{"formula": "InGaZnO4 (amorphous)", "case": "In atom (bonded to 5 O at 2.12 to 2.20 Å), defect-free, melt-quenched sample 3", "xc": "LAK on r2SCAN geometries", "remark": "such values missed their lab check, which had only other elements; a learned potential made the glass", "C_Q(¹¹⁵In) [MHz]": 217}